DFT results

Q: What does SCAN give for orthorhombic AgTiB in #63 (ε$_{biax}$ = +2.4% in the (100) plane, all other strains zero)?
A: The density of states within about 0.2 eV of the Fermi level is 0.434 states/eV per atom.

Task: estimate the DFT (LDA) result for CaTaIr2Al in I-4m2 (on the lattice of CaZrIr2Al).
Answer: density of states within about 0.2 eV of the Fermi level 0.658 states/eV per atom

Task: estimate the WC result for ZrTiAgIn in P4mm (on the lattice of ZrTiCuIn).
Answer: density of states within about 0.2 eV of the Fermi level 0.763 states/eV per atom

Q: What does r2SCAN+SOC give for trigonal Cu$_2$MgSrSi$_2$ in #164?
A: The density of states within about 0.2 eV of the Fermi level is 0.389 states/eV per atom.